First-principles data

Al<sub>2</sub>RhIr<sub>2</sub>MnZr<sub>2</sub> [P-4m2, No. 115] by DFT-LDA (remark: doubtful: it includes the strain energy of another functional's geometry) => formation energy -0.8 eV atom⁻¹
GaBPAs [R3m] by r²SCAN => formation energy -0.2 eV atom⁻¹
Sc<sub>4</sub>HgAs<sub>4</sub>Se [R3m, No. 160] by GGA-PBEsol => formation energy -0.7 eV atom⁻¹
NiPtGeSi [P4mm, No. 99] by TM => formation energy -0.4 eV atom⁻¹
RbCrSe2O8 [P-3] by HSE => formation energy -1.3 eV atom⁻¹
RuV<sub>7</sub> [Im-3m, No. 229] by r²SCAN => formation energy -0.2 eV atom⁻¹
ReCrV<sub>8</sub> [C2/m, No. 12] by HSE (remark: doubtful: it relaxed to a cell whose proportions differ from the given one's by over 8%) => formation energy -0.1 eV atom⁻¹
Sn<sub>3</sub>Zr<sub>2</sub>S<sub>2</sub>Se<sub>8</sub> [P3m1, No. 156] by rev-vdW-DF2 => formation energy -0.8 eV atom⁻¹
Sn2HgZnS4 [Cm] by HSE => formation energy -0.4 eV atom⁻¹
Tl<sub>2</sub>NiNaF<sub>6</sub> [I4/mmm, No. 139] by r²SCAN => formation energy -2.2 eV atom⁻¹
Sn<sub>3</sub>SbO<sub>4</sub>F<sub>3</sub> [R3, No. 146] by SCAN+rVV10 (remark: doubtful: it includes the strain energy of another functional's geometry) => formation energy -1.8 eV atom⁻¹
PbFe<sub>5</sub> [P4/mmm, No. 123] by r2SCAN+rVV10 => formation energy 0.3 eV atom⁻¹
CuSmGe [Cmcm, No. 63] by GGA-PBEsol => formation energy -0.6 eV atom⁻¹
ZrSi<sub>5</sub>C<sub>6</sub> [P-4m2, No. 115] by PET-MAD-S 1.6 (machine-learned potential) => formation energy -0.2 eV atom⁻¹
NbSi<sub>7</sub>C<sub>8</sub> [P3m1, No. 156] by PET-OMat-S (machine-learned potential) => formation energy -0.2 eV atom⁻¹
CrNb<sub>4</sub>B<sub>6</sub> [Cmmm, No. 65] by PET-OMat-S (machine-learned potential) => formation energy -0.6 eV atom⁻¹
Al<sub>4</sub>Ir<sub>2</sub>Mn [R-3m, No. 166] by r2SCAN+rVV10 => formation energy -0.9 eV atom⁻¹
MoZrHfN<sub>2</sub> [Cm, No. 8] by GGA-PBEsol => formation energy -1.4 eV atom⁻¹
AgSbO [Pnma, No. 62] by GGA-PBEsol (remark: doubtful: two programs disagree under PBEsol) => formation energy -0.3 eV atom⁻¹
PbZnSi<sub>4</sub>N<sub>2</sub> [P-6m2, No. 187] by HSE (remark: doubtful: it includes the strain energy of another functional's geometry) => formation energy 0.3 eV atom⁻¹
K2NaUI6 [Fm-3m] by GGA-PBEsol => formation energy -1.2 eV atom⁻¹
Ta3Ni4 [I4/mmm] by r²SCAN => formation energy -0.3 eV atom⁻¹
ordered Hf<sub>0.8</sub>Zr<sub>0.2</sub>Se<sub>1.6</sub>Te<sub>0.4</sub> [P3m1, No. 156] by PET-OMAD-S (machine-learned potential) (remark: doubtful: it includes the strain energy of another functional's geometry) => formation energy -1.2 eV atom⁻¹
GaScHf<sub>6</sub>N [F-43m, No. 216] by GGA-PBEsol => formation energy -0.5 eV atom⁻¹